DFT results

Q: What does r²SCAN with spin–orbit coupling give for CrMnPd4Ga2 in P4/mmm?
A: The mL(Cr) with spins along the c direction is -0.001 Bohr magnetons, the mL(Mn) with spins along the c direction is 0.015 Bohr magnetons, the μ_orb of Cr (spins ∥ a) is -0.004 Bohr magnetons and the μ_orb of Mn (spins ∥ a) is 0.013 Bohr magnetons.

Task: estimate the r²SCAN result for orthorhombic Co1 Cu2 Pt4 in #65.
Answer: asymmetry parameter η of the Co EFG tensor 0.39